With DFT-HSE06, we obtain for the (F<sub>O</sub>–Zn<sub>Sn</sub>) defect complex in rutile tin dioxide (charge 0, spin 1/2, about Cs symmetry, nucleus: Sn with 6 O at 1.99 to 2.16 Å, 2.16 Å from the atom with the most spin) (remark: the isotropic part lacks core polarization) a tin-119 hyperfine tensor eigenvalue with the smallest absolute value of 114 MHz, a principal ¹¹⁹Sn hyperfine coupling constant of intermediate magnitude of 119 MHz and a largest-magnitude principal value of the ¹¹⁹Sn hyperfine tensor of 136 MHz.